Calculated properties

DD-PBE0 on HSE06 geometries run on monoclinic zirconia (P2_1/c, no. 14), complex formed by substitutional Ga on the Zr site and substitutional Cl on the O site, charge +1, spin 1/2, on the O site with 3 Zr at a mean 2.09 Å, about C1 symmetry, nucleus: Zr with 7 O at 2.06 to 2.37 Å, 2.11 Å from the atom with the most spin (remark: this charge is never the stable one) finished: e²qQ/h (⁹¹Zr) = -33.6 MHz, spin-up minus spin-down electron count in the atom's Voronoi cell = -0.006 electrons
PBEsol on HSE06 geometries run on ordered Hf0.5Zr0.5O2 (Pc, no. 7), complex formed by a native O interstitial and substitutional Si on the Hf site, polar orthorhombic phase, Hf and Zr in alternate (001) planes, charge -1, spin 1/2, about C1 symmetry, nucleus: Zr with 8 O at 2.10 to 2.39 Å, 2.14 Å from the atom with the most spin (remark: this charge is never the stable one; the sign means little, as η is near 1) finished: e²qQ/h (⁹¹Zr) = 36.7 MHz
r2SCAN on HSE06 geometries run on wurtzite aluminum nitride (P6_3mc, no. 186), complex formed by substitutional Zr on the Al site and substitutional Hf on the Al site, charge 0, spin 1, about Cs symmetry, nucleus: Zr with 5 N at 2.09 to 2.79 Å, part of the defect and with the most spin (remark: not checked against measurements; the ground state is unsure) finished: e²qQ/h (⁹¹Zr) = -23.4 MHz